Simulation summary

* YbNbN2 (space group R-3m): the free ion's multiplets free-ion μ_eff of the f ion at 300 K 4.5 μ_B